Simulation summary

With r2SCAN+rVV10, we obtain for a freestanding HfO2 membrane with (010) faces and 6 cation layers, derived from the polar oIII polymorph (Pca2_1) (polar axis c, 2×1 cell, bare, doped with 1 La for Hf and 1 interstitial H per 53 Å² cell, dopants in the middle layers) (remark: not checked against measurements) an energy to dissolve hexagonal La2O3 along with H2O in the host and precipitate monoclinic HfO2 of -0.378 eV per La.